As substituting for Si at the Σ7 (321)[-111] symmetric tilt grain boundary in diamond-cubic Si, substituting for Si 1.0 Å from the boundary plane, charge +1, one solute atom per 1.66 nm² | r²SCAN (remark: not checked against measurements; no finite-size charge correction) | impurity segregation energy with respect to the substitutional position in bulk Si (negative = attractive) -0.16 eV